{"compound": "MgZnSnGeN4", "space_group": "P1", "method": "DFT (PBE)", "mean Mg–neighbor distance (4 nearest neighbors) [Å]": 2.101}
{"compound": "ordered In0.75Ga0.25Te0.5Se0.25S0.25", "space_group": "Cm, no. 8", "method": "r²SCAN+D3(BJ)", "mean In–neighbor distance (4 nearest neighbors) [Å]": 2.688, "mean Ga–neighbor distance (4 nearest neighbors) [Å]": 2.649}
{"compound": "Hf2Ti3CN4", "space_group": "R-3m, no. 166", "method": "DFT (PBEsol)", "formation energy per atom [eV atom⁻¹]": -1.7}
{"compound": "Zr3VO8", "space_group": "Immm", "system": "(001) surface, 10.2 Å film", "method": "DFT (PBE)", "N(E) within ~0.2 eV of EF [states/eV per atom]": 0.227, "spin polarization P close to the Fermi level [%]": 100}
{"compound": "LaCu2In", "space_group": "Fm-3m", "system": "(110) surface, 4.8 Å film", "method": "SevenNet-l3i5 (machine-learned potential)", "surface energy [J/m²]": 0.6}
{"compound": "GeCrTe3", "system": "freestanding sheet", "method": "HSE06 hybrid DFT", "theoretical bandgap [eV]": 1.0}
{"compound": "ordered CoGe0.25Si0.75", "space_group": "R3, no. 146", "system": "Mn_Co (next to 6 Co, 1 Ge and 6 Si), 1 of 16 replaced", "method": "DFT-LDA", "remark": "doubtful: the moment doesn't fit the electron count, so bands are partly filled on this k-mesh", "net spin magnetization integrated over the cell [μB]": 1.816, "largest local spin magnetic moment μ_spin [μB]": 0.859}
{"compound": "ordered AlAs0.5Sb0.5", "space_group": "R3m, no. 160", "system": "H_i^×, pure-element reservoirs, 28-atom supercell", "method": "PET-OMat-S (machine-learned potential)", "formation energy [eV]": 1.1}
{"compound": "PtHg2GaPb2", "space_group": "R-3m", "system": "Ag substituting for Pt, 1 in 4", "method": "r²SCAN+rVV10", "remark": "doubtful: it includes the strain energy of another functional's geometry", "substitution energy E_sub [eV]": 0.9}
{"compound": "ordered Ge0.5Si2.5N4", "space_group": "I-4, no. 82", "system": "Ga_Si (site 1 of 2), 1 of 10 replaced", "method": "DFT-LDA", "theoretical maximum bandgap in the neighbourhood of the Fermi energy [eV]": 3.533, "theoretical gap between the highest occupied and lowest unoccupied levels [eV]": 0.000}
{"compound": "Bi3SbTe6", "space_group": "Pm, no. 6", "system": "freestanding sheet, number of layers: 1", "method": "HSE06 hybrid DFT", "theoretical bandgap [eV]": 1.3}
{"compound": "ordered SnSTe0.75Se0.25", "space_group": "P3m1, no. 156", "method": "r²SCAN+D3(BJ)", "remark": "doubtful: it includes the strain energy of another functional's geometry", "formation energy per atom [eV atom⁻¹]": -0.3}
{"compound": "SiGe2N4(010) surface", "space_group": "P21/m, no. 11", "system": "film thickness 6.0 Å", "method": "r2SCAN meta-GGA", "surface energy [J/m²]": 2.4}
{"compound": "AgCuO", "space_group": "Cmme, no. 67", "system": "Ag_Cu^×, pure-element reservoirs, 24-atom supercell", "method": "DFT (PBE)", "formation energy [eV]": 0.6}
{"compound": "NiFeSb", "space_group": "R3m, no. 160", "system": "V_Fe^×, simulation box of 24 atoms", "method": "DFT (PBEsol)", "remark": "doubtful: the moment doesn't fit the electron count, so bands are partly filled on this k-mesh", "net spin magnetization integrated over the cell [μB]": 3.742, "largest local spin magnetic moment μ_spin [μB]": 2.949}
{"compound": "PdPtSTe", "space_group": "Pmm2, no. 25", "method": "DFT (PBEsol)", "remark": "doubtful", "formation energy per atom [eV atom⁻¹]": -0.3}